Calculated properties

Compound; Symmetry; Case; Functional; Remark; Surface energy [J/m2]
Nb2Te3; C2/m; (100) surface, 12.4 Å film; PET-OMAD-S (machine-learned potential); -; 0.15
KLiZnTe2; C2/m; (100) surface, 12.0 Å film; optB86b-vdW+U; doubtful: it includes the strain energy of another functional's geometry; 0.43
Y6In2C; Fm-3m; (111) surface, 5.6 Å film; r²SCAN; -; 1.06
orthorhombic nickel germanide(001) slab; -; 11.5 Å film; rev-vdW-DF2; doubtful: it includes the strain energy of another functional's geometry; 1.64